ωB97X-D3(BJ) predicts that gaseous In(allyl)3 (name: tris(allyl)indium) has a ZPE of 5.712 eV. ωB97X-D3(BJ) predicts that gaseous HfCl3(OiPr) (name: trichloro(isopropoxo)hafnium) has a ZPE of 2.785 eV. ωB97X-D3(BJ) gives gaseous Fe(C2Me2)(CO)3 (name: (2-butyne)tricarbonyliron) a ZPE of 3.067 eV. ωB97X-D3(BJ) gives gaseous SnH3Ph⁺ (doublet, cation of: trihydrido(phenyl)tin) a ZPE of 2.980 eV.